Calculated properties

crystal, space group, system, measured, functional, remark, result
InAl₂PAs₂, I-4m2, at 3 GPa, -, DFT-r2SCAN, -, a 4.011 Å; unit-cell edge length c 17.03 Å; calculated density 4.237 g/cm3; average nearest-neighbor distance 2.428 Å; distance from arsenic to the closest atom in its first coordination shell 2.422 Å; maximum distance from As to its first-shell neighbors 2.574 Å
SnGe₄C, Imm2, at 3 GPa, -, DFT-HSE06, -, density of states N(E) averaged over approximately EF ± 0.2 eV 0.068 states/eV per atom
Ru2PtCuAl4, C222, -, -, DFT-PBEsol, -, B0 189 GPa
MgScZnNi, F-43m, -, -, DFT-PBEsol, -, B0 90 GPa
ZnGa2GeO6, P-3m1, -, -, rVV10, -, frequency of the lowest Γ-point optical mode (negative values denote imaginary frequencies) 44.37 cm⁻¹
Sr₃GeO, Imma, -, -, DFT-PBEsol, without LO-TO splitting, highest phonon wavenumber at q = 0 (without LO–TO splitting) 342 cm⁻¹
Cu2Ga2Se3S, C2, at 4 GPa, "CuGaS0.5Se1.5 (alloy, I-42d) at ambient pressure: optical gap = 1.67 eV (absorption)", HISS, -, computed E_gap 2.40 eV
Mo₂CGe, R3m, -, -, SevenNet-0 (machine-learned potential), -, isotropic shear modulus μ (Hill approximation) 50.66 GPa; modulus of elasticity (Hill average) 139.1 GPa; elastic constant C11 249.3 GPa; elastic constant C12 143.8 GPa; elastic constant C13 146.9 GPa; elastic constant C33 265.9 GPa
MgIr₂Sn₂, P-3m1, -0.75% biaxial strain in the (11-20) plane, -, optB88-vdW, -, computed E_gap 0.00 eV
Ru₂PtNi, Pmm2, -, -, DFT-PBEsol, -, volume per atom 13.1 Å3/atom
Ag₂InScO₄, P-3m1, -, -, mTASK, -, computed smallest direct gap 2.793 eV
RbGeP, R3m, -, -, DFT-PBEsol, -, mh* (harmonic average over directions) 0.242 m0; isotropic shear modulus μ (Hill approximation) 25.71 GPa; modulus of elasticity (Hill average) 62.93 GPa; elastic constant C11 80.55 GPa; elastic constant C12 21.49 GPa
CaHgO₂, P6₃/mmc, -, -, DFT-r2SCAN, without LO-TO splitting, highest phonon wavenumber at q = 0 (without LO–TO splitting) 732 cm⁻¹
HfTiSi, Ima2, -, -, DFT-r2SCAN, -, volume per atom 17.1 Å3/atom
LiAu, P4/mmm, 3 + 3 superlattice, -, DFT-HSE06, -, density of states N(E) averaged over approximately EF ± 0.4 eV 0.216 states/eV per atom
ZrRuRh₂B, P4/mmm, -, -, OFR2, -, density of states N(E) averaged over approximately EF ± 0.2 eV 0.591 states/eV per atom
AgAl₃Bi₂Te₂, P-4m2, -, -, DFT-PBEsol, -, elastic constant C44 24.72 GPa; ν (Hill average) 0.317; longitudinal sound speed in the polycrystalline material 3.524 km s⁻¹; transverse sound velocity vt of the polycrystalline aggregate 1.825 km s⁻¹; Debye temperature ΘD from the average sound velocity 193.7 K
Cd2Hg2ZnS5, R3m, -, -, Stillinger-Weber (force field), -, frequency of the lowest Γ-point optical mode (negative values denote imaginary frequencies) 39.46 cm⁻¹
W₂Ru₃Cu₃, Amm2, -, -, DFT-HSE06, -, density of states N(E) averaged over approximately EF ± 0.2 eV 0.455 states/eV per atom
CaCuO2, P4/mmm, -1.6% biaxial strain in the (110) plane, unstrained CaCuO2 (P4/mmm): band gap = 1.5 eV, DFT-PBEsol, -, computed E_gap 0.00 eV
Cs₂AuCuSe₂, C2/m, -, -, r2SCAN+D3(BJ)-ATM, without LO-TO splitting, highest phonon wavenumber at q = 0 (without LO–TO splitting) 310 cm⁻¹
ScTe, P6₃/mmc, at 3 GPa, -, DFT-PBEsol, -, density of states N(E) averaged over approximately EF ± 0.2 eV 0.515 states/eV per atom
Zr₂InN, R-3m, -, -, DFT-PBEsol, -, density of states N(E) averaged over approximately EF ± 0.2 eV 0.433 states/eV per atom; ⟨vF⟩ 3.791 10⁵ m/s
LiTaIrAl, F-43m, -, -, DFT-HSE06, -, computed E_gap 1.08 eV